DFT results

According to PBEsol on HSE06 geometries, the v_Ge–N_Ge complex in Ge (at the measured lattice, charge 0, spin 1/2, about Cs symmetry, nucleus: Ge with 4 Ge at 2.44 to 2.48 Å, 5.86 Å from the atom with the most spin, mean of 2 alike) (remark: probably depends on the cell's size; sensitive to the k-mesh; rough, as it's sensitive to the k-mesh; the isotropic part lacks core polarization) has an isotropic ⁷³Ge hyperfine constant of -7.51 MHz and a ⁷³Ge dipolar hyperfine constant T (A∥ = a_iso + 2T) of -2.01 MHz.